Calculated properties

| Crystal | Symmetry | Method | Softest optical mode frequency at q = 0 (negative if unstable) [cm-1] |
|---|---|---|---|
| rhombohedral ordered Si<sub>0.5</sub>Ge<sub>0.1</sub>Sn<sub>0.4</sub> | R3m | GFN1-xTB (tight binding) | 26.19 |